Computed values

formula	functional	remark	result
tetragonal SnO₂ (110) on a rhombohedral NaTlO₂ (101̄4) substrate	r2SCAN+rVV10	-	ideal work of separation (W_sep) 1.74 J/m2; shortest nearest-neighbor distance across the interface 2.05 Å; interface dipole barrier 2.27 eV
C15 ScNi₂ (110) on a cubic ZrRh₃ (110) substrate	r2SCAN+rVV10	-	ideal work of separation (W_sep) 5.01 J/m2; shortest nearest-neighbor distance across the interface 2.41 Å; contact potential -0.212 eV
Pnma Co2Si(100) on C2/c BiO2(111)	r2SCAN+rVV10	this method failed a lab check: work of separation	ideal work of separation (W_sep) 3.92 J/m2
bcc Nb (110) on a cubic ZnGa₂O₄ (110) substrate	r2SCAN+rVV10	this method failed a lab check: work of separation	ideal work of separation (W_sep) 2.91 J/m2
TiSi₂ (010) [Fddd] on an orthorhombic Pd₃Te₂ (110) substrate, lattice match 3	r2SCAN+rVV10	-	ideal work of separation (W_sep) 2.55 J/m2; shortest nearest-neighbor distance across the interface 2.29 Å; contact potential -0.569 eV
tetragonal MoSi₂ (110) on a trigonal BaMg₂As₂ (0001) substrate	r2SCAN+rVV10	this method failed a lab check: work of separation	ideal work of separation (W_sep) 1.51 J/m2
InGaS₃ (2L)	r2SCAN+rVV10	this method failed a lab check: work of separation	work of adhesion (Wad) 0.261 J/m2
cubic Si (111) on a monoclinic AlGa₃N₄ (010) [wurtzite (11-20)] substrate	r2SCAN+rVV10	-	ideal work of separation (W_sep) 1.97 J/m2; shortest nearest-neighbor distance across the interface 1.82 Å; interface dipole barrier 0.820 eV
orthorhombic La₃TaO₇ (100) on a tetragonal WO₃ (001) substrate	r2SCAN+rVV10	-	ideal work of separation (W_sep) 0.590 J/m2; shortest nearest-neighbor distance across the interface 2.68 Å; interface dipole barrier -3.47 eV
TaN (101̄1) [P6̄m2] on a rhombohedral Bi₂Te₃ (0001) substrate	r2SCAN+rVV10	this method failed a lab check: work of separation	ideal work of separation (W_sep) 2.08 J/m2
antifluorite Li₂O (111) on a tetragonal CuInSe₂ (101) substrate	r2SCAN+rVV10	-	ideal work of separation (W_sep) 0.367 J/m2; shortest nearest-neighbor distance across the interface 1.90 Å; interface dipole barrier -1.93 eV
β-NaN₃ (011̄2) on an orthorhombic Ba₂ZnSb₂ (011) substrate, lattice match 2	r2SCAN+rVV10	-	ideal work of separation (W_sep) 0.343 J/m2; shortest nearest-neighbor distance across the interface 2.82 Å; interface dipole barrier -0.556 eV
B2 TbMg (100) on a chalcopyrite CaGeN₂ (001) substrate	r2SCAN+rVV10	this method failed a lab check: work of separation	ideal work of separation (W_sep) 3.34 J/m2
cubic BP (110) on a cubic HfO₂ (111) substrate	r2SCAN+rVV10	-	ideal work of separation (W_sep) 1.58 J/m2; shortest nearest-neighbor distance across the interface 1.44 Å; interface dipole barrier 1.43 eV
Y(0001) on Ti2N(101) (anti-rutile structure)	r2SCAN+rVV10	-	separation work 2.74 J/m2; interfacial work of adhesion (bounded above by 2γ of the metal) 2.42 J/m2; wetting angle 0 degrees; film–substrate separation 2.04 Å
cubic BaSe (100) on an orthorhombic AlGaN₂ (010) [wurtzite (10-10)] substrate	r2SCAN+rVV10	-	ideal work of separation (W_sep) 0.742 J/m2; shortest nearest-neighbor distance across the interface 2.58 Å; interface dipole barrier -1.55 eV
cubic CaO (100) on an anti-Ruddlesden-Popper Ca₄P₂O (001) substrate	r2SCAN+rVV10	-	ideal work of separation (W_sep) 0.633 J/m2; shortest nearest-neighbor distance across the interface 2.40 Å; interface dipole barrier -1.01 eV
hexagonal BeO (101̄0) on a tetragonal MgF₂ (110) substrate, lattice match 2	r2SCAN+rVV10	-	ideal work of separation (W_sep) 0.621 J/m2; shortest nearest-neighbor distance across the interface 1.62 Å; interface dipole barrier -0.567 eV
pyrite CoS₂ (100) on a tetragonal BaCu₂O₂ (001) substrate	r2SCAN+rVV10	this method failed a lab check: work of separation	ideal work of separation (W_sep) 1.02 J/m2
Fm-3m Pt(111) on P2/c InTaO4(110)	r2SCAN+rVV10	this method failed a lab check: work of separation	ideal work of separation (W_sep) 1.40 J/m2
Cu (001)/ZnWO₄ (010) (wolframite structure) stack	r2SCAN+rVV10	this method failed a lab check: a work of adhesion's change between two substrates	separation work 0.960 J/m2; interfacial work of adhesion (bounded above by 2γ of the metal) 0.959 J/m2; wetting angle 122 degrees
orthorhombic Ag₂BaSnSe₄ (010) on a rhombohedral Ba₂NF (0001) substrate	r2SCAN+rVV10	-	ideal work of separation (W_sep) 0.791 J/m2; shortest nearest-neighbor distance across the interface 2.60 Å; interface dipole barrier 1.35 eV
Fm-3m TiN(100) on Fm-3m AgCl(100)	r2SCAN+rVV10	this method failed a lab check: work of separation	ideal work of separation (W_sep) 1.06 J/m2
bcc W (111) on a hexagonal NbSe₂ (0001) substrate, lattice match 2	r2SCAN+rVV10	-	ideal work of separation (W_sep) 2.25 J/m2; shortest nearest-neighbor distance across the interface 2.45 Å; contact potential -1.58 eV